C26H10F2N4S2 [P-1, No. 2], pressurized to 1 GPa by HLE17 (remark: doubtful) -> m_h* (harmonic average over directions) 1.926 m₀
CdCl2 (cadmium(II) chloride), ultrathin sheet by DFT (LDA) (remark: doubtful) -> m_h* (harmonic average over directions) 1.057 m₀
CdCN2 (cadmium carbodiimide) [R-3m, No. 166], biaxially strained by -2.4% in the (0001) plane by vdW-DF3-opt1 -> m_h* (harmonic average over directions) 0.785 m₀, E_strain 6.634 meV atom⁻¹, mean in-plane stress σ_∥ (positive = tensile) -3.357 GPa
C6H18N8O6S2 [P-1, No. 2] by r²SCAN+D3(BJ) (remark: doubtful: the cell isn't fully relaxed) -> m_h* (harmonic average over directions) 7.048 m₀